With r2SCAN, we obtain for a freestanding sheet of In4TeSeS2 a unit cell dimension a of 4.038 angstrom, a b-axis length of 6.952 angstrom, an average nearest-neighbor distance of 2.589 angstrom and a thickness t measured between outermost atomic centres of 5.614 angstrom.